Simulation summary

1T-silicon ditelluride was studied in r2SCAN+D3(BJ), where its unit-cell edge length a equals 3.780 Å and its c-axis length equals 6.735 Å.
Within HSE06, MgHgZn2S4 [Cm] is found to have a unit-cell edge length a of 6.857 Å, a lattice parameter b of 3.959 Å, a c-axis length of 13.20 Å, a crystallographic density D$_{x}$ of 4.553 g cm⁻³, an average nearest-neighbor distance ⟨d$_{NN}$⟩ of 2.395 Å and an average distance from Zn to its 4 nearest neighbors of 2.386 Å.
In6Al2P5Sb3 [Pm] was studied in r2SCAN, where its unit-cell edge length a equals 7.397 Å, its lattice parameter b equals 4.267 Å and its c-axis length equals 14.21 Å.
Within r2SCAN+D3(BJ), a Sb-on-Sn substitution (SbSn) (site 3 of 3) in monoclinic Sn$_{3}$TiS$_{4}$Se$_{4}$ [Pm] (site fraction 1/6) is found to have a unit-cell edge length a of 6.425 Å, a lattice parameter b of 3.683 Å, a c-axis length of 12.05 Å, a doped-site bond distance d$_{avg}$, averaged over the 6 nearest neighbours of 2.658 Å and a volume change per atom of -0.001 %.
trigonal intermetallic IrAg$_{2}$CuAl$_{4}$ [P3m1] was studied in r2SCAN, where its unit-cell edge length a equals 4.226 Å and its c-axis length equals 8.126 Å.
trigonal intermetallic Au$_{3}$In$_{4}$Sn$_{2}$ [P3m1] was studied in r2SCAN, where its unit-cell edge length a equals 4.722 Å and its c-axis length equals 11.30 Å.
Sn substituting for Al (site 1 of 3) in Cu3GaAl2Se6 [C2] (1 in 8) was studied in r2SCAN, where its unit-cell edge length a equals 7.957 Å, its lattice parameter b equals 11.16 Å, its c-axis length equals 12.57 Å, its doped-site bond distance d$_{avg}$, averaged over the 4 nearest neighbours equals 2.693 Å and its volume change per atom equals 1.751 %.
rhombohedral intermetallic La$_{2}$Sc$_{3}$ [R$\bar{3}$m] was studied in r2SCAN, where its unit-cell edge length a equals 3.480 Å and its c-axis length equals 41.37 Å.
Within r2SCAN, a Br-on-Te substitution (BrTe) (next to 1 Be and 3 Hg) in orthorhombic beryllium mercury telluride (BeHg$_{3}$Te$_{4}$) [Amm2] (site fraction 1/16) is found to have a unit-cell edge length a of 4.452 Å, a lattice parameter b of 9.086 Å, a c-axis length of 12.85 Å, a doped-site bond distance d$_{avg}$, averaged over the 4 nearest neighbours of 3.165 Å and a volume change per atom of 1.623 %.
Within r2SCAN, orthorhombic intermetallic Ti$_{4}$Mn$_{3}$Rh [Pmmm] (remark: doubtful) is found to have a unit-cell edge length a of 3.015 Å, a lattice parameter b of 4.305 Å and a c-axis length of 8.448 Å.
Within r2SCAN, Cd substituting for Mg in MgPd4In3 [I4/mmm] (1 in 4) is found to have a unit-cell edge length a of 4.616 Å, a c-axis length of 12.83 Å, a doped-site bond distance d$_{avg}$, averaged over the 8 nearest neighbours of 2.840 Å and a volume change per atom of 0.383 %.
Within r2SCAN, Cu substituting for Ag in AgHg2TlS4 [I-42m] (1 in 4) is found to have a unit-cell edge length a of 5.887 Å, a c-axis length of 11.74 Å, a doped-site bond distance d$_{avg}$, averaged over the 4 nearest neighbours of 2.318 Å and a volume change per atom of -1.775 %.
Within r2SCAN, orthorhombic intermetallic ZrCuGa [Imm2] is found to have a unit-cell edge length a of 4.171 Å, a lattice parameter b of 6.495 Å and a c-axis length of 7.250 Å.
A Zn-on-In substitution (ZnIn) (site 1 of 2) in triclinic copper mercury indium sulfide (Cu$_{2}$HgIn$_{2}$S$_{5}$) [P1] (site fraction 1/8) was studied in r2SCAN, where its unit-cell edge length a equals 3.933 Å, its lattice parameter b equals 5.577 Å, its c-axis length equals 10.50 Å, its doped-site bond distance d$_{avg}$, averaged over the 4 nearest neighbours equals 2.355 Å and its volume change per atom equals -1.515 %.
Within r2SCAN, tetragonal intermetallic Rh$_{8}$In [I4/mmm] is found to have a unit-cell edge length a of 8.199 Å, a c-axis length of 3.864 Å, a crystallographic density D$_{x}$ of 11.99 g cm⁻³, an average nearest-neighbor distance ⟨d$_{NN}$⟩ of 2.660 Å and a shortest interatomic distance d$_{min}$ of 2.621 Å.
Within r2SCAN+rVV10, a Bi-on-Ta substitution (BiTa) (next to 3 Se and 3 Te) in trigonal WTaSe$_{3}$Te [P3m1] (site fraction 1/8) is found to have a unit-cell edge length a of 3.447 Å, a c-axis length of 26.71 Å, a doped-site bond distance d$_{avg}$, averaged over the 6 nearest neighbours of 2.897 Å and a volume change per atom of 1.382 %.
CaSc2O4 [I41/amd] was studied in HSE06, where its unit-cell edge length a equals 6.422 Å and its c-axis length equals 9.088 Å.
Within r2SCAN, a Sc-on-Pt substitution (ScPt) in L12 Pt$_{3}$Ti [Pm$\bar{3}$m] (doped with 3.7% scandium) is found to have a unit-cell edge length a of 3.933 Å, a doped-site bond distance d$_{avg}$, averaged over the 12 nearest neighbours of 2.814 Å and a volume change per atom of 0.913 %.
Within r2SCAN, a W-on-Bi substitution (WBi) in rhombohedral magnesium yttrium bismuth oxide (Mg$_{2}$YBiO$_{6}$) [R3] (site fraction 1/4) is found to have a unit-cell edge length a of 5.399 Å, a c-axis length of 14.37 Å, a doped-site bond distance d$_{avg}$, averaged over the 6 nearest neighbours of 1.943 Å and a volume change per atom of -0.834 %.
orthorhombic Sn$_{3}$Pb$_{5}$S$_{4}$Se$_{4}$ [Pmm2] was studied in r2SCAN (remark: doubtful: the cell's symmetry or starting geometry may have kept it from a lower structure), where its unit-cell edge length a equals 6.024 Å, its lattice parameter b equals 6.037 Å and its c-axis length equals 12.22 Å.
A Bi-on-As substitution (BiAs) in chalcopyrite magnesium germanium diarsenide (site fraction 1/16) was studied in r2SCAN, where its unit-cell edge length a equals 5.999 Å, its c-axis length equals 11.17 Å, its doped-site bond distance d$_{avg}$, averaged over the 4 nearest neighbours equals 2.744 Å and its volume change per atom equals 1.995 %.
Within PBEsol, an In-on-Si substitution (InSi) in CsCl-type cobalt monosilicide [Pm$\bar{3}$m] (site fraction 1/16) is found to have a unit-cell edge length a of 2.784 Å, a doped-site bond distance d$_{avg}$, averaged over the 8 nearest neighbours of 2.618 Å and a volume change per atom of 3.223 %.
Within PBEsol, CaRuBi2O8 [P2/m] is found to have a unit-cell edge length a of 4.904 Å, a lattice parameter b of 6.739 Å and a c-axis length of 4.965 Å.
An In-on-Ir substitution (InIr) (8-fold site) in tetragonal Al$_{2}$PdIr$_{2}$FeTi$_{2}$ [P$\bar{4}$m2] (site fraction 1/8) was studied in r2SCAN, where its unit-cell edge length a equals 4.281 Å, its c-axis length equals 6.244 Å, its doped-site bond distance d$_{avg}$, averaged over the 8 nearest neighbours equals 2.717 Å and its volume change per atom equals 2.258 %.
Within r2SCAN, an Al-on-Sn substitution (AlSn) in tetragonal intermetallic Au$_{8}$Sn [I4/mmm] (site fraction 1/8) is found to have a unit-cell edge length a of 8.949 Å, a c-axis length of 4.051 Å, a doped-site bond distance d$_{avg}$, averaged over the 12 nearest neighbours of 2.870 Å and a volume change per atom of -0.504 %.
Within PBEsol, a S-on-As substitution (SAs) (site 4 of 4) in monoclinic AlIn$_{6}$P$_{3}$As$_{4}$ [Cm] (site fraction 1/12) is found to have a unit-cell edge length a of 6.670 Å, a lattice parameter b of 3.880 Å, a c-axis length of 22.68 Å, a doped-site bond distance d$_{avg}$, averaged over the 6 nearest neighbours of 2.779 Å and a volume change per atom of -0.386 %.
Within r2SCAN, tetragonal intermetallic MgPd$_{2}$Zn [I4/mmm] is found to have a unit-cell edge length a of 4.158 Å and a c-axis length of 6.790 Å.
Within r2SCAN, TiAl2 [Pmmn] is found to have a unit-cell edge length a of 3.085 Å, a lattice parameter b of 3.768 Å and a c-axis length of 8.456 Å.
Within r2SCAN, hexagonal intermetallic Ba$_{5}$Al$_{6}$ [P$\bar{6}$m2] is found to have a unit-cell edge length a of 6.071 Å and a c-axis length of 11.28 Å.
trigonal intermetallic IrCo$_{4}$Ni$_{3}$ [P3m1] was studied in PBEsol, where its unit-cell edge length a equals 2.527 Å, its c-axis length equals 16.04 Å, its crystallographic density D$_{x}$ equals 11.31 g cm⁻³, its average nearest-neighbor distance ⟨d$_{NN}$⟩ equals 2.449 Å and its shortest interatomic distance d$_{min}$ equals 2.422 Å.
Within r2SCAN, tetragonal intermetallic Ba$_{2}$Au$_{3}$Sn$_{4}$Bi [P$\bar{4}$m2] is found to have a unit-cell edge length a of 5.004 Å and a c-axis length of 11.24 Å.
Ag substituting for Pd in SrPd4In6 [I-42m] (1 in 12) was studied in r2SCAN, where its unit-cell edge length a equals 7.058 Å, its c-axis length equals 10.01 Å, its doped-site bond distance d$_{avg}$, averaged over the 8 nearest neighbours equals 2.856 Å and its volume change per atom equals 0.624 %.